Simulation summary

| Formula | Symmetry | System | Functional | Remark | Result |
|---|---|---|---|---|---|
| α-cristobalite SiO2(101) with 4.9 single silanols per nm² | - | band of the La-O stretch of OH bonded to La (one mode per cell) at the reacting site after the step La-O-H* + HfCl4 → La-O-HfCl3* + HCl (earlier: LaCp3 binds at O-H and loses Cp as CpH, then H2O replaces the grafted group's Cp with OH, releasing CpH (twice)), 1.6 nm² cell | rev-vdW-DF2 | such values missed their lab check in r2SCAN+rVV10; the product may have lower forms; less sure, as it couples to atoms that were held | harmonic wavenumber 472 cm-1 |
| clean p(2×2)-reconstructed Ge(100) surface with asymmetric dimers | - | band of the Mo-O stretch of O bonded to Mo (one mode per cell) at the reacting site after the step MoO2Cl2 → MoO2Cl* + Cl*, A_cell = 1.3 nm² | r2SCAN+rVV10 | the product may have lower forms | harmonic wavenumber 983 cm-1 |
| β-Si3N4(0001) with 6.0 NH2/nm² and 6.0 NH/nm² | - | band of the bend of NH bonded to Hf and Si (one mode per cell) at the reacting site after the step N-H* + N-Hf(NH2)3* → (N)2Hf(NH2)2* + NH3 (earlier: HfCl4 binds at N-H and loses Cl as HCl, then NH3 replaces the grafted group's Cl with NH2, releasing HCl (three times)), A_cell = 1.5 nm² | rev-vdW-DF2 | such values missed their lab check in r2SCAN+rVV10; the product may have lower forms | harmonic wavenumber 1018 cm-1 |
| hydroxylated monoclinic HfO2(001), with 7.6 bridging OH per nm² | - | band of the O-H stretch of OH bonded to two Hf and Mo (one mode per cell) at the reacting site after the step O-H* + MoO2Cl2 → O-MoO2Cl* + HCl, 1.1 nm² cell | rev-vdW-DF2 | such values missed their lab check in r2SCAN+rVV10; the product may have lower forms | harmonic wavenumber 3616 cm-1 |
| otherwise H-covered Si(110) | - | band of the rock of GeH3 bonded to Ge (4 modes per cell) at the reacting site after the step Ge2H6(g) → GeH3* + GeH3* (at two bonded surface atoms (bare Ge and bare Ge)), 1.3 nm² cell | r2SCAN+rVV10 | the product may have lower forms | harmonic wavenumber (intensity-weighted mean) 471 cm-1; harmonic wavenumber with D in place of H 341 cm-1 |
| AlN | - | (Mg(Al)–H(i)) defect complex, charge 0, Cs symmetry, local vibrational mode: the 3rd highest of 3, a bend or wag of H across its bond to N | HSE06 at r2SCAN's lattice | - | harmonic wavenumber 1016 cm-1 |
| clean Mo(110) | - | band of the antisymmetric C-H stretch of CH3 bonded to Ga (2 modes per cell) at the reacting site after the step GaMe3 → GaMe2* + Me*, A_cell = 1.1 nm² | r2SCAN+rVV10 | such values missed their lab check in r2SCAN+rVV10; the product may have lower forms | harmonic wavenumber (intensity-weighted mean) 3125 cm-1; anharmonic wavenumber (Morse estimate) 2996 cm-1; harmonic wavenumber with D in place of H 2314 cm-1 |
| bare monoclinic ZrO2 (-111) slab | - | band of the C-H stretch of CH3 bonded to N (the lower in wavenumber of 2 such; one mode per cell) at the reacting site after the step SiMe3(NMe2) → SiMe3* + NMe2*, A_cell = 1.3 nm² | r2SCAN+rVV10 | such values missed their lab check in r2SCAN+rVV10; the product may have lower forms | harmonic wavenumber 2765 cm-1; anharmonic wavenumber (Morse estimate) 2633 cm-1; harmonic wavenumber with D in place of H 2014 cm-1 |
| a-Al2O3 (7.2 OH/nm²) | - | band of the O-H stretch of weakly hydrogen-bonded OH bonded to Al (one mode per cell) at the reacting site after the step O-H* + HfCl4 → O-HfCl3* + HCl, A_cell = 1.1 nm² | r2SCAN+rVV10 | such values missed their lab check in r2SCAN+rVV10; one small patch, and a learned potential made the glass; other bonds also changed, which the equation doesn't show; the product may have lower forms | harmonic wavenumber 3833 cm-1; harmonic wavenumber with D in place of H 2793 cm-1 |
| amorphous InGaZnO4 with 6.9 OH per nm² | - | band of the symmetric C-H stretch of CH3 bonded to C (2 modes per cell) at the reacting site before the step O-AlMe(OiPr)* + H2O → O-Al(OH)(OiPr)* + CH4 (earlier: AlMe2(OiPr) monomer binds at O-H and loses Me as CH4), 1.2 nm² cell | rev-vdW-DF2 | such values missed their lab check in r2SCAN+rVV10; one small patch, and a learned potential made the glass | harmonic wavenumber (intensity-weighted mean) 2930 cm-1 |
| Ru(0001), with a quarter layer of O in hcp hollows (2×2) | - | band of the symmetric C-H stretch of CH3 bonded to Pt (2 modes per cell) at the reacting site after the step Pt(MeCp)Me3 → Pt(MeCp)Me2* + Me*, A_cell = 1.0 nm² | r2SCAN+rVV10 | such values missed their lab check in r2SCAN+rVV10; the product may have lower forms | harmonic wavenumber (intensity-weighted mean) 2999 cm-1; anharmonic wavenumber (Morse estimate) 2866 cm-1; harmonic wavenumber with D in place of H 2145 cm-1 |
| CuAu-I ordered As2GaIn | P-4m2 | (Be(Ga)–Te(As)) defect complex, In and Ga in alternate (001) planes (the real alloy is mostly random), charge 0, Cs symmetry, local vibrational mode: the 2nd highest of 3 | HSE06 at r2SCAN's lattice | - | harmonic wavenumber (64-site cell, one k-point) 457 cm-1 |